Simulation summary

1. H/Si(001)-(2×1) with ε∥ = −1.5%, neutral Ge atom on Si's site, 2.29 nm² cell: ωB97M-V//r2SCAN+rVV10 (remark: r2SCAN+rVV10 missed its lab check) layer-9-to-top-layer segregation energy, negative values favour segregation 0.10 eV, second-layer (first subsurface layer) segregation energy, referenced to the ninth layer, negative if favourable -0.02 eV, E(layer 3, between dimer rows) − E(layer 9) -0.03 eV, segregation energy to the 3rd atomic layer from the 9th, under a dimer row (negative = energetically favored) 0.02 eV, energy of the atom in the fourth layer between the dimer rows relative to the ninth layer -0.03 eV, E(layer 4, under a dimer row) − E(layer 9) 0.03 eV
2. H-covered Ge(001)-2×1, neutral C atom on Ge's site, 1.28 nm² cell: HSE06-D3(BJ)//r2SCAN+rVV10 (remark: r2SCAN+rVV10 missed its lab check) layer-9-to-top-layer segregation energy, negative values favour segregation -1.38 eV, second-layer (first subsurface layer) segregation energy, referenced to the ninth layer, negative if favourable -0.40 eV, E(layer 3, between dimer rows) − E(layer 9) 0.50 eV, segregation energy to the 3rd atomic layer from the 9th, under a dimer row (negative = energetically favored) -0.58 eV, energy of the atom in the fourth layer between the dimer rows relative to the ninth layer 0.34 eV, E(layer 4, under a dimer row) − E(layer 9) -0.40 eV
3. clean GaAs(001)-c(4×4)α surface, neutral Al atom on Ga's site, 1.28 nm² cell: r2SCAN+rVV10 (remark: this method missed its lab check) layer-9-to-top-layer segregation energy, negative values favour segregation 0.20 eV, segregation energy from the ninth atomic layer to the third atomic layer (negative if favourable) 0.01 eV, segregation energy from the ninth atomic layer to the fifth atomic layer (negative if favourable) 0.00 eV, segregation energy from the ninth atomic layer to the seventh atomic layer (negative if favourable) 0.00 eV
4. clean Si(001)-2×1, strained by −1.5% in its plane, neutral C atom on Si's site, 2.29 nm² cell: HSE06-D3(BJ)//r2SCAN+rVV10 (remark: r2SCAN+rVV10 missed its lab check) segregation energy from the ninth atomic layer to the top atomic layer (negative if favourable) -0.62 eV, segregation energy from the ninth atomic layer to the second atomic layer (negative if favourable) -0.10 eV, segregation energy from the ninth atomic layer to the third atomic layer (between the dimer rows) (negative if favourable) 0.39 eV, segregation energy from the ninth atomic layer to the third atomic layer (under a dimer row) (negative if favourable) -0.60 eV, segregation energy from the ninth atomic layer to the fourth atomic layer (between the dimer rows) (negative if favourable) 0.32 eV, segregation energy from the ninth atomic layer to the fourth atomic layer (under a dimer row) (negative if favourable) -0.66 eV
5. 2×1-reconstructed clean Si(001) surface at −1.5% biaxial in-plane strain, neutral Sn atom on Si's site, 2.29 nm² cell: rev-vdW-DF2//r2SCAN+rVV10 (remark: r2SCAN+rVV10 missed its lab check) layer-9-to-top-layer segregation energy, negative values favour segregation -1.16 eV, second-layer (first subsurface layer) segregation energy, referenced to the ninth layer, negative if favourable -0.36 eV, E(layer 3, between dimer rows) − E(layer 9) -0.32 eV, segregation energy to the 3rd atomic layer from the 9th, under a dimer row (negative = energetically favored) -0.20 eV, energy of the atom in the fourth layer between the dimer rows relative to the ninth layer -0.24 eV, E(layer 4, under a dimer row) − E(layer 9) 0.08 eV
6. (2×1) phase of H-capped Si(001), neutral Pb atom on Si's site, 2.36 nm² cell: rev-vdW-DF2//r2SCAN+rVV10 (remark: r2SCAN+rVV10 missed its lab check) segregation energy from the ninth atomic layer to the top atomic layer (negative if favourable) -0.20 eV, segregation energy from the ninth atomic layer to the second atomic layer (negative if favourable) -0.30 eV, segregation energy from the ninth atomic layer to the third atomic layer (between the dimer rows) (negative if favourable) -0.33 eV, segregation energy from the ninth atomic layer to the third atomic layer (under a dimer row) (negative if favourable) 0.04 eV, segregation energy from the ninth atomic layer to the fourth atomic layer (between the dimer rows) (negative if favourable) -0.26 eV, segregation energy from the ninth atomic layer to the fourth atomic layer (under a dimer row) (negative if favourable) 0.18 eV
7. bromine-passivated silicon (001) surface with 2×1 periodicity, neutral As atom on Si's site, 2.36 nm² cell: rev-vdW-DF2//r2SCAN+rVV10 (remark: r2SCAN+rVV10 missed its lab check) layer-9-to-top-layer segregation energy, negative values favour segregation 0.45 eV, second-layer (first subsurface layer) segregation energy, referenced to the ninth layer, negative if favourable -0.05 eV, E(layer 3, between dimer rows) − E(layer 9) 0.10 eV, segregation energy to the 3rd atomic layer from the 9th, under a dimer row (negative = energetically favored) -0.04 eV, energy of the atom in the fourth layer between the dimer rows relative to the ninth layer 0.03 eV, E(layer 4, under a dimer row) − E(layer 9) -0.03 eV
8. clean dimer-reconstructed Si(001)-2×1, four dimers per supercell, neutral Ga atom on Si's site, 1.18 nm² cell: HSE06-D3(BJ)//r2SCAN+rVV10 (remark: r2SCAN+rVV10 missed its lab check; may include the trapping of the dopant's carrier) layer-9-to-top-layer segregation energy, negative values favour segregation -1.37 eV, second-layer (first subsurface layer) segregation energy, referenced to the ninth layer, negative if favourable -0.72 eV, E(layer 3, between dimer rows) − E(layer 9) -0.58 eV, segregation energy to the 3rd atomic layer from the 9th, under a dimer row (negative = energetically favored) -0.70 eV, energy of the atom in the fourth layer between the dimer rows relative to the ninth layer -0.39 eV, E(layer 4, under a dimer row) − E(layer 9) -0.33 eV